Cr2VBO6 (Pna21); r2SCAN meta-GGA; volumetric mass density 4.69 g/cm^3; decomposition energy (negative if stable) 22 meV/atom; cohesive energy of the solid 6.01 eV atom⁻¹
NaSn6Ge24WTe32 (R3m); r²SCAN+rVV10; volumetric mass density 6.21 g/cm^3; decomposition energy (negative if stable) 70 meV/atom; cohesive energy of the solid 3.32 eV atom⁻¹
CdGa2Se4 (R3); r²SCAN+rVV10; volumetric mass density 4.98 g/cm^3; decomposition energy (negative if stable) 23 meV/atom; cohesive energy of the solid 3.31 eV atom⁻¹; vs lab value: CdGa2Se4 (defect chalcopyrite, I-4): density 5.32 g/cm³
MnAl (Pnma); r2SCAN meta-GGA; volumetric mass density 4.87 g/cm^3; decomposition energy (negative if stable) 44 meV/atom; cohesive energy of the solid 3.69 eV atom⁻¹; electronic DOS g(E_F) 0.42 per eV per atom; vs lab value: MnAl (τ (L1_0), P4/mmm): density 5.2 g/cm³
NiTi4S8 (F-43m); r2SCAN meta-GGA; volumetric mass density 3.52 g/cm^3; decomposition energy (negative if stable) 13 meV/atom; cohesive energy of the solid 5.02 eV atom⁻¹; electronic DOS g(E_F) 0.19 per eV per atom
Co4Ge3As (P-1); r2SCAN meta-GGA; volumetric mass density 8.42 g/cm^3; decomposition energy (negative if stable) 16 meV/atom; cohesive energy of the solid 4.30 eV atom⁻¹; electronic DOS g(E_F) 0.16 per eV per atom
Ag3AuIn2(SO4)6 (C2/m); r²SCANh; volumetric mass density 4.53 g/cm^3; decomposition energy (negative if stable) 30 meV/atom
PdTeO3 (P21/m); optB88-vdW; volumetric mass density 6.07 g/cm^3; decomposition energy (negative if stable) 66 meV/atom
PbBe4TiO7 (P63mc); r2SCAN meta-GGA; volumetric mass density 5.82 g/cm^3; decomposition energy (negative if stable) 25 meV/atom; cohesive energy of the solid 6.06 eV atom⁻¹
HfTi2Ga (P-3m1); r2SCAN meta-GGA; volumetric mass density 8.13 g/cm^3; decomposition energy (negative if stable) 74 meV/atom; cohesive energy of the solid 4.94 eV atom⁻¹; electronic DOS g(E_F) 0.81 per eV per atom
Sc2CoIn (Fm-3m); r2SCAN meta-GGA; volumetric mass density 5.63 g/cm^3; decomposition energy (negative if stable) 85 meV/atom; cohesive energy of the solid 4.18 eV atom⁻¹; electronic DOS g(E_F) 0.36 per eV per atom
Hg2Ta2O7 (C2/c); r2SCAN meta-GGA; volumetric mass density 10.12 g/cm^3; decomposition energy (negative if stable) 27 meV/atom; cohesive energy of the solid 5.46 eV atom⁻¹